Simulation summary

crystal & method & remark & Δ$_{r}$H(298 K) [kJ/mol] \\
\hline
the gas-phase oxidative addition Co(CH2CHCH2)(CO)2 + HI → CoH(CH2CHCH2)I(CO)2 & PW6B95-D3(BJ)//ωB97X-D3(BJ) & the same calculation in ωB97M-V missed its lab check on transition metals' reaction enthalpies; a species has a lower, rearranged form; the path may end in a higher isomer of the product & -63.5 \\
gas-phase SiH$_{4}$ activation by RuH$_{2}$(PF$_{3}$)$_{3}$ through oxidative addition to yield RuH$_{3}$(SiH$_{3}$)(PF$_{3}$)$_{3}$ & r²SCAN-D4//ωB97X-D3(BJ) & the same calculation in ωB97M-V missed its lab check on transition metals' reaction enthalpies; an atom bridges the metal and another atom in the product; the path may end in a higher isomer of the product & -112.9 \\
ligand redistribution TiH$_{2}$Cl$_{2}$(g) + BH$_{3}$(g) → TiH$_{3}$Cl(g) + BH$_{2}$Cl(g) & PW6B95-D3(BJ)//ωB97X-D3(BJ) & not checked against measurements & 107.8 \\
gas-phase ligand exchange SiHCl$_{3}$ + Si(CH$_{3}$)$_{3}$(N(CH$_{3}$)$_{2}$) → SiHCl$_{2}$N(CH$_{3}$)$_{2}$ + SiCl(CH$_{3}$)$_{3}$ & PBE0-D3(BJ)//ωB97X-D3(BJ) & not checked against measurements & -42.6 \\
the gas-phase ligand exchange IrCl(CO)3 + AlI3 → IrI(CO)3 + AlClI2 & PW6B95-D3(BJ)//ωB97X-D3(BJ) & not checked against measurements & -44.4 \\
TiH$_{3}$I + H$_{2}$ → TiH$_{4}$ + HI (gas-phase protonolysis) & CCSD(T)//ωB97X-D3(BJ) & the same calculation in ωB97M-V missed its lab check on transition metals' reaction enthalpies & 196.7 \\
the gas-phase protolysis In(CH3)3 + (CH3)3CNH2 → In((CH3)3CNH)(CH3)2 + CH4 & PW6B95-D3(BJ)//ωB97X-D3(BJ) & - & -49.2 \\
the gas-phase protolysis SnCl2 + H2O2 → Sn(OOH)Cl + HCl & PW6B95-D3(BJ)//ωB97X-D3(BJ) & - & 50.9 \\